crystal, space group, case, functional, remark, "formation energy relative to the most stable Ti site in the extreme Si-rich limit, where a native defect has zero formation energy [eV]"
NiSi2 (nickel disilicide), Fm-3m, interstitial Ti, RPBE, not checked against measurements; the real crystal may never be dilute in its defects, 0.12